Calculated properties

r²SCAN+rVV10 run on a-HfO₂ with a surface OH coverage of 6.7 per nm², reaction O-H* + MoO2Cl2 → O-MoO2Cl* + HCl at a full inhibitor layer of trimethoxy(propyl)silane (bound by Si(nPr)(OMe)3 + H* → SiC5H13O2* + CH4O; 2.5 per nm²), in-plane cell area 1.19 nm² (remark: not checked against measurements; one patch of a glass that a learned potential made; other bonds change too) finished: reaction energy between isolated reactants and isolated products = -0.14 eV